1. Ti5Ni4Ru (P4/mmm, No. 123): r2SCAN elastic stiffness C11 256 GPa, elastic stiffness C12 154 GPa, elastic stiffness C13 148 GPa, elastic stiffness C33 235 GPa, elastic stiffness C44 55.4 GPa, elastic stiffness C66 54.5 GPa